[PBEsol] adsorbed Pt monomer on compressively strained Ti(0001) (3%, biaxial) (remark: the program warned about an electronic state; the clean slab's structure differs between functionals): distance to the nearest Ti atom (at the easiest hop's saddle) = 2.39 Å, height above the clean surface's outermost atom (at the easiest hop's saddle) = 1.42 Å, magnitude of its Hirshfeld spin moment (at the easiest hop's saddle) = 0.00 μB